Simulation summary

According to DFT-r2SCAN, the (211) InY₃N surface (Pm3̄m) has a surface energy γ of 1.44 J m⁻².

According to DFT-r2SCAN, MgNa₃N (P4/nmm) has a shear modulus G of 13 GPa and a modulus of elasticity in tension of 31 GPa.

At the DFT-HSE06 level, Bi₄Ag₃La₃ (I4̄3d) shows a theoretical VBM–CBM gap of 0.76 eV.

At the DFT-r2SCAN level, Ni2Al2O7 (C2/m) shows a bulk modulus B0 of 94 GPa.

At the harmonic phonons (r²SCAN, with PBEsol+U's Born charges) level, Ti₂Ni₃Li₄O₉ (C2/m) shows a lowest zone-center optical phonon frequency from r2SCAN (imaginary modes shown as negative) of 123 cm⁻¹, a highest optical phonon frequency at the Gamma point calculated with r2SCAN without LO/TO splitting of 681 cm⁻¹, a minimum r2SCAN phonon frequency at cell-doubling zone-boundary points (negative if imaginary) of 83 cm⁻¹, a largest-magnitude imaginary frequency in the r2SCAN phonon spectrum (shown as negative, 0 if none) of 0 cm⁻¹, a maximum phonon frequency (r2SCAN) of 754 cm⁻¹ and a r²SCAN mean phonon frequency of 367 cm⁻¹.

According to DFT-r2SCAN, ZrHf₂N₄ (Fd3̄m) has a formation enthalpy of -1.84 eV atom⁻¹.

According to r²SCAN+U, VSc₃O₆ (R3̄) (remark: the magnetic order is undecided) has a total magnetic moment per atom of 0.20 Bohr magnetons per atom.

At the r²SCAN+D4 level, the (11-26) surface of WMo6 (R-3m) shows a surface energy γ of 3.68 J m⁻².

At the r²SCAN, from the Fermi surface level, Al₁₂Cu₁₂Li₅ (I4̄3m) shows an average plasma frequency of 3.42 eV.

According to r²SCAN+rVV10, SnCs₂Br₂F₂ (Pnma) has a V/N of 31.4 Å^3/atom.

At the Boltzmann equation in r²SCAN+rVV10, with Cs's mass set to 39.1 level, Sn₂NaCsSb₂ (P3m1) (temperature: 300, mass of: Cs, mass: 39.1) shows an orientation-averaged phonon thermal conductivity at 300 K from the Boltzmann transport equation using r²SCAN and a modified mass for one element of 1.18 W/m-K, a largest eigenvalue of κ_lat (r2SCAN, phonon BTE, T = 300 K, one element's mass altered) of 1.38 W/m-K, a lattice thermal conductivity along the least conductive direction at 300 K (BTE, r2SCAN, one element's atomic mass modified) of 0.79 W/m-K, a ratio of κph along the most conductive direction to that along the least conductive at 300 K with one element assigned a different mass (Boltzmann transport, r²SCAN meta-GGA) of 1.74, an isotopically pure average lattice thermal conductivity at 300 K (r2SCAN, BTE, one element's mass changed) of 1.19 W/m-K and a mean relative phonon linewidth at 300 K (BTE, r2SCAN, one element's mass changed) of 4.36 %.

At the DFT-HSE06 level, ZnCdMg₁₄O₁₆ (P4/mmm) shows a V/N of 9.6 Å^3/atom.